r2SCAN+rVV10 gives Sb in place of Si at the coincidence-lattice heterointerface of C54 TiSi$_{2}$(001) and a graphene bilayer (0.59 nm² per solute atom, 1:4 surface-cell supercell match, 0.1° in-plane twist, strain of -2.8% and -3.4% applied to graphene, a < b < c) (remark: not checked against measurements; an idealized interface, with no sites tried inside the graphene) a segregation energy from a substitutional site in bulk TiSi2 (negative if bound) (most stable site) of -1.44 eV.
r2SCAN predicts that Al substituting for Si at the coincidence interface of C54 TiSi2(001) with bcc Ta(110) (substituting on the most open Si site, one solute atom per 1.18 nm², matched at 6:15 surface cells, rotated by 10.7°, Ta strained by 1.6% and 0.2%, with a the shortest axis and c the longest) (remark: not checked against measurements; an idealized interface, with no sites tried inside the Ta) has a segregation energy from a substitutional site in bulk TiSi2 (negative if bound) of -0.19 eV.